## BeAg2SnS4 (I-4), (100)-oriented surface, film thickness 14.1 Å
MS0 results
remark: doubtful: it includes the strain energy of another functional's geometry
surface energy σ: 0.7 J/m2

## Mn (P63/mmc), (0001)-oriented surface, film thickness 5.9 Å
PET-MAD-S 1.6 (machine-learned potential) results
surface energy σ: 3.2 J/m2

## Ti4CO (I41md), (110)-oriented surface, film thickness 7.4 Å
r²SCAN+D3(BJ) results
average DOS within approximately ±0.2 eV of the Fermi level: 1.116 states/eV per atom

## Pt2NiPdAu2Ga2 (P4mm)
r²SCAN+rVV10 results
average DOS within approximately ±0.4 eV of the Fermi level: 0.307 states/eV per atom

## Sn5Ge3Si4 (Pm), Ga substituting for Si (next to 2 Ge and 2 Si), 1 in 8
v2-sregTM results
average DOS within approximately ±0.4 eV of the Fermi level: 0.139 states/eV per atom

## AuAg (P-3m1)
SOGGA results
remark: doubtful
average DOS within approximately ±0.4 eV of the Fermi level: 0.347 states/eV per atom

## hexagonal CsAlF4 (P-62m), Sn replacing Al, substitution level 1/6
HSE06 results
remark: doubtful: two programs disagree under PBEsol
substitution energy: 6.8 eV

## InGa5Sb6 (R3)
r2SCAN results
calculated energy of the lowest unoccupied state relative to the highest occupied state: 0.169 eV